## WN (C2/m)
PBE results
remark: doubtful: it includes the strain energy of another functional's geometry
energy relative to the P63mc structure: 88.03 meV/atom

## 3C-SiC (F-43m)
MEAM (force field) results
energy relative to the P63mc structure: -5.94 meV/atom

## 2H-tin disulfide (P-3m1, no. 164)
LDA results
energy relative to the P63mc structure: -2.33 meV/atom

## sphalerite (zinc sulfide)
PET-OMat-S (machine-learned potential) results
energy relative to the P63mc structure: -0.23 meV/atom